crystal & symmetry & case & theory & remark & result \\
\hline
cubic diamond (C) & - & defect pair of germanium on a lattice site and boron on a lattice site, charge 0, spin 1/2, about C3v symmetry, nucleus: C with 4 C at 1.53 to 1.55 Å, 2.29 Å from the atom with the most spin, mean of 3 alike & DD-PBE0 on HSE06 geometries & - & ¹³C isotropic hyperfine parameter a_iso 24.0 MHz; axial component b of the carbon-13 hyperfine tensor (A∥ = a + 2b) 5.72 MHz; local spin population from Voronoi analysis 0.042 electrons \\
4H-SiC & P63mc & defect pair of a carbon monovacancy and a sulfur-on-carbon substitution, 4H polytype, charge +1, spin 1/2, on the hexagonal site of C and the quasi-cubic site of C, about Cs symmetry, nucleus: C with 4 Si at 1.85 to 1.89 Å, 1.89 Å from the atom with the most spin, mean of 2 alike & r²SCAN on HSE06 geometries & in a test radical the isotropic part was over 25% off the all-electron value & ¹³C isotropic hyperfine parameter a_iso 7.30 MHz; axial component b of the carbon-13 hyperfine tensor (A∥ = a + 2b) 1.97 MHz \\